aluminum nitride AlN, point defect Tiᵢ, charge +2, 2 unpaired electrons, no free-carrier scattering, averaged over directions by r2SCAN + T-matrix and Boltzmann transport (remark: this method missed its lab check on dopants that give free carriers; the defect's scattering is probably a little low; leaves out scattering by the defect's spin or reorientation) → threshold defect concentration (lowering the lattice thermal conductivity at 300 K by 10%) 5.1e+18 cm⁻³, threshold defect concentration (lowering the lattice thermal conductivity at 300 K by 50%) 7.1e+19 cm⁻³
reaction Hf(cyclo[CCHCHCHCH])(NH)Cl* → Hf(cyclo[CCHCHCHCH])(NH)* + Cl* on Hf/N-terminated HfN(100) by optB88-vdW//rev-vdW-DF2 (remark: the same calculation in rev-vdW-DF2 missed its lab check) → activation barrier from the adsorbed reactant 0.93 eV